Simulation summary

r²SCAN with HSE06 band edges predicts that Tl/CdSe(10-10) (remark: this method failed a lab check: a barrier's change between two contacts on one III–V crystal; this method failed a lab check: a barrier's change between two nitrides or other such compounds on Si or Ge) has an n-type Schottky barrier of 0.12 eV and a p-type Schottky barrier of 1.29 eV. r²SCAN+rVV10 with HSE06 band edges gives trigonal Ta2C(01-11)/orthorhombic perovskite NaMgF3(001) (remark: this method failed a lab check: a barrier's change between two metals on one substrate) an n-type Schottky barrier of 2.87 eV and a p-type Schottky barrier of 6.74 eV. r²SCAN+rVV10 with HSE06 band edges gives the V(110)–LaInO3(100) (orthorhombic perovskite structure) interface an n-type Schottky barrier of 0.59 eV. r²SCAN with HSE06 band edges predicts that Pd/ZnTe(001) (remark: this method failed a lab check: a barrier's change between two contacts on one III–V crystal; this method failed a lab check: a barrier's change between two nitrides or other such compounds on Si or Ge) has an n-type Schottky barrier of 1.26 eV and a p-type Schottky barrier of 0.70 eV. r²SCAN with HSE06 band edges predicts that ZrB2/BAs(001) (remark: this method failed a lab check: a barrier's change between two contacts on one III–V crystal; this method failed a lab check: a barrier's change between two nitrides or other such compounds on Si or Ge) has an n-type Schottky barrier of 0.85 eV and a p-type Schottky barrier of 0.91 eV. r²SCAN+rVV10 with HSE06 band edges predicts that orthorhombic LaRh(010)/rhombohedral Ba2NF(10-14) (remark: this method failed a lab check: a barrier's change between two metals on one substrate) has an n-type Schottky barrier of 0.11 eV and a p-type Schottky barrier of 1.73 eV. r²SCAN with HSE06 band edges predicts that WB2/Si(100) (remark: this method failed its lab check) has an n-type Schottky barrier of 0.65 eV and a p-type Schottky barrier of 0.47 eV. r²SCAN with HSE06 band edges gives BaSi6 on Si(001), with segregated Er (remark: this method failed its lab check; 4f levels left out) an n-type Schottky barrier of 0.15 eV and a p-type Schottky barrier of 0.97 eV. r²SCAN+rVV10 with HSE06 band edges gives AlB2-type YSi2(10-10)/stannite Ag2ZnSnS4(110) (remark: this method failed a lab check: a barrier's change between two metals on one substrate) an n-type Schottky barrier of 0.37 eV and a p-type Schottky barrier of 0.95 eV. r²SCAN with HSE06 band edges gives Sm on AlSb(110) (remark: this method failed a lab check: a barrier's change between two contacts on one III–V crystal; this method failed a lab check: a barrier's change between two nitrides or other such compounds on Si or Ge; 4f levels left out) an n-type Schottky barrier of 1.00 eV and a p-type Schottky barrier of 0.57 eV. r²SCAN+rVV10 with HSE06 band edges predicts that the Sb(0001)–MgO(001) (rock salt structure) interface has an n-type Schottky barrier of 4.48 eV. r²SCAN+rVV10 with HSE06 band edges predicts that cubic YP(100)/cubic Si(100) (remark: this method failed a lab check: a barrier's change between two metals on one substrate) has an n-type Schottky barrier of 0.44 eV and a p-type Schottky barrier of 0.67 eV.